Simulation summary

formula  space group  system  method  remark  result
ferroelectric orthorhombic hafnium dioxide  -  hydrogen–titanium defect pair (H_i–Ti_Hf), charge -3, spin 1, about C1 symmetry, nucleus: O with 3 Hf at 2.11 to 2.18 Å and 1 Ti at 2.18 Å, 2.18 Å from the atom with the most spin  HSE  the electron may be partly the host's own  isotropic ¹⁷O HFCC 2.36 MHz; uniaxial hyperfine constant b of the oxygen-17 nucleus (A∥ = a + 2b) 0.52 MHz; ¹⁷O CQ -1.49 MHz; EFG asymmetry (Vxx − Vyy)/Vzz 0.36; ∫(ρ↑ − ρ↓) dV over the atom's Voronoi cell 0.031 electrons; Ns↑ − Ns↓ in the atom's PAW sphere -0.001 electrons
monoclinic ZrO2  P21/c  Al on Zr's site next to C on O's site, charge 0, spin 1/2, on the O site with 3 Zr at a mean 2.09 Å, about C1 symmetry, nucleus: O with 4 Zr at 2.12 to 2.37 Å, 2.84 Å from the atom with the most spin  DD-PBE0 on HSE06 geometries  this charge is never the stable one  isotropic ¹⁷O HFCC -9.41 MHz; uniaxial hyperfine constant b of the oxygen-17 nucleus (A∥ = a + 2b) -2.56 MHz; ¹⁷O CQ -1.07 MHz; ∫(ρ↑ − ρ↓) dV over the atom's Voronoi cell 0.019 electrons
HfZrO4 (HZO)  Pc, monoclinic  yttrium–carbon defect pair (Y_Hf–C_O), polar orthorhombic phase, Hf and Zr in alternate (001) planes, charge 0, spin 1/2, on the O site with 2 Hf and 2 Zr at a mean 2.19 Å, about C1 symmetry, nucleus: O with 2 Zr at 2.03 to 2.17 Å and 1 Hf at 2.11 Å, 2.69 Å from the atom with the most spin  DD-PBE0 on HSE06 geometries  this charge is never the stable one  isotropic ¹⁷O HFCC -11.7 MHz; uniaxial hyperfine constant b of the oxygen-17 nucleus (A∥ = a + 2b) -5.18 MHz; ¹⁷O CQ 1.40 MHz; ∫(ρ↑ − ρ↓) dV over the atom's Voronoi cell 0.036 electrons
argutite (germanium oxide)  -  ruthenium on the germanium site, charge 0, spin 1, about D2h symmetry, nucleus: O with 3 Ge at 1.87 to 1.92 Å, 3.46 Å from the atom with the most spin, mean of 4 alike  r2SCAN on HSE06 geometries  in a test radical the isotropic part was over 25% off the all-electron value  isotropic ¹⁷O HFCC -1.62 MHz; uniaxial hyperfine constant b of the oxygen-17 nucleus (A∥ = a + 2b) -0.34 MHz